With binary-encounter-Bethe (BEB) theory on G0W0 levels//ωB97X-D3(BJ), we obtain for gaseous HfCl4(OH2) (name: aquatetrachlorohafnium) (remark: not checked against measurements) a total EI cross section (12 eV) of 0.128 Å², a total EI cross section (15 eV) of 2.81 Å², a total EI cross section (20 eV) of 7.75 Å², a total EI cross section (30 eV) of 14.2 Å², a total EI cross section (50 eV) of 19.2 Å² and a total EI cross section (70 eV) of 20.1 Å².

With binary-encounter-Bethe (BEB) theory on G0W0 levels//ωB97X-D3(BJ), we obtain for gaseous SnCl(NH2)3 (name: triamidochlorotin) (remark: not checked against measurements) a total EI cross section (12 eV) of 0.629 Å², a total EI cross section (15 eV) of 2.52 Å², a total EI cross section (20 eV) of 6.00 Å², a total EI cross section (30 eV) of 10.8 Å², a total EI cross section (50 eV) of 14.7 Å² and a total EI cross section (70 eV) of 15.5 Å².

With binary-encounter-Bethe (BEB) theory on G0W0 levels//ωB97X-D3(BJ), we obtain for gaseous TaH2Cl3 (name: trichlorodihydridotantalum) (remark: not checked against measurements) a total EI cross section (12 eV) of 0.140 Å², a total EI cross section (15 eV) of 2.03 Å², a total EI cross section (20 eV) of 6.13 Å², a total EI cross section (30 eV) of 11.2 Å², a total EI cross section (50 eV) of 14.9 Å² and a total EI cross section (70 eV) of 15.5 Å².

Calculations on gaseous NiCl2(C2H4) (name: dichloro(ethylene)nickel) with binary-encounter-Bethe (BEB) theory on Hartree-Fock orbitals with an ωB97M-V threshold (remark: not checked against measurements) yield a total EI cross section (12 eV) of 0.179 Å².

With binary-encounter-Bethe (BEB) theory on G0W0 levels//ωB97X-D3(BJ), we obtain for gaseous CuF (name: copper monofluoride) (remark: not checked against measurements) a total EI cross section (12 eV) of 0.162 Å², a total EI cross section (15 eV) of 0.720 Å², a total EI cross section (20 eV) of 1.68 Å², a total EI cross section (30 eV) of 3.01 Å², a total EI cross section (50 eV) of 4.41 Å² and a total EI cross section (70 eV) of 5.03 Å².

With binary-encounter-Bethe (BEB) theory on G0W0 levels//ωB97X-D3(BJ), we obtain for gaseous ReO3(OMe) (name: methoxotrioxorhenium) (remark: not checked against measurements) a total EI cross section (12 eV) of 0.00771 Å², a total EI cross section (15 eV) of 0.866 Å², a total EI cross section (20 eV) of 3.41 Å², a total EI cross section (30 eV) of 7.53 Å², a total EI cross section (50 eV) of 11.6 Å² and a total EI cross section (70 eV) of 12.9 Å².

With binary-encounter-Bethe (BEB) theory on G0W0 levels//ωB97X-D3(BJ), we obtain for gaseous Nb(tBu)Cl4 (name: (tert-butyl)tetrachloroniobium) (remark: not checked against measurements) a total EI cross section (12 eV) of 0.645 Å², a total EI cross section (15 eV) of 4.25 Å², a total EI cross section (20 eV) of 11.6 Å², a total EI cross section (30 eV) of 21.4 Å², a total EI cross section (50 eV) of 28.9 Å² and a total EI cross section (70 eV) of 30.2 Å².

Calculations on gaseous AlH2(OiPr) (name: dihydrido(isopropoxo)aluminium) with binary-encounter-Bethe (BEB) theory on Hartree-Fock orbitals with an ωB97M-V threshold (remark: not checked against measurements) yield a total EI cross section (12 eV) of 0.209 Å².